Within HSE, hexagonal CaAuAs (space group No. 186) (remark: doubtful: it includes the strain energy of another functional's geometry) is found to have a ΔH_f of -0.94 eV per atom.
Within HSE, orthorhombic ZnSiSb₂ (space group No. 33) is found to have a calculated band gap of 0.99 eV.
Within HISS, Ta6W5Nb (space group Immm) (-0.5% biaxial strain in the (001) plane) is found to have a cell volume per atom of 16.8 Å3/atom.
monoclinic AuHg₅ (space group No. 11) was studied in GAM (remark: doubtful: it includes the strain energy of another functional's geometry), where its ΔH_f equals 0.35 eV per atom.